Simulation summary

Task: estimate the PBE+D3(BJ) result for NbW3S5Se3 (Pm) (+0.75% biaxial strain parallel to (001)).
Answer: distance from niobium to the furthest atom in its first coordination sphere 2.564 Å and strain component in the direction normal to (001) -0.267 %

Q: What does PBE give for niobium pentoxide (Pbam)?
A: The distance from niobium to the furthest atom in its first coordination sphere is 2.112 Å.

Task: estimate the r2SCAN result for TaNb2C3 (Immm).
Answer: distance from niobium to the furthest atom in its first coordination sphere 2.250 Å

Q: What does LDA give for ordered Ta0.5Nb0.5P (Imm2) (-0.5% biaxial strain parallel to (010))?
A: The distance from niobium to the furthest atom in its first coordination sphere is 2.508 Å and the strain component in the direction normal to (010) is 0.412 %.

Task: estimate the r2SCAN result for TaNb2N3 (Pmn21) (+1.6% biaxial strain in the (001) plane).
Answer: distance from niobium to the furthest atom in its first coordination sphere 2.262 Å and strain component in the direction normal to (001) -0.856 %

Q: What does PBEsol give for Hf2ZrNbO8 (Pmm2) (+0.8% biaxial strain parallel to (001))?
A: The distance from niobium to the furthest atom in its first coordination sphere is 2.044 Å and the strain component in the direction normal to (001) is -0.371 %.

Q: What does r2SCAN give for TiTa2NbO8 (Immm) (under uniaxial strain of +2% in the [100] direction)?
A: The distance from niobium to the furthest atom in its first coordination sphere is 2.058 Å and the mean transverse normal strain is -0.716 %.

Task: estimate the PBE result for Nb2P5 (Pnma) (+1% biaxial strain parallel to (001)).
Answer: distance from niobium to the furthest atom in its first coordination sphere 3.023 Å and strain component in the direction normal to (001) -0.469 %

Task: estimate the r2SCAN result for yttrium niobate (Cmmm) (at a pressure of 3 GPa).
Answer: distance from niobium to the furthest atom in its first coordination sphere 2.046 Å and change in cell volume -1.608 %

Q: What does PBEsol give for niobium phosphide (Pnma)?
A: The distance from niobium to the furthest atom in its first coordination sphere is 2.663 Å.

Q: What does PBEsol give for Nb2CN (Pmmn) (under uniaxial strain of +1% in the [001] direction)?
A: The distance from niobium to the furthest atom in its first coordination sphere is 2.264 Å and the mean transverse normal strain is -0.272 %.

Task: estimate the r2SCAN result for Nb2MoSi6 (C222).
Answer: distance from niobium to the furthest atom in its first coordination sphere 2.792 Å